Computed values

At the r²SCANh level, W3MoTe12O48 (space group P-1, triclinic) shows a volume per atom of 11.7 Å³ per atom.

According to r²SCAN, Tc2AlGe3 (space group Amm2, orthorhombic) has a volume per atom of 14.4 Å³ per atom.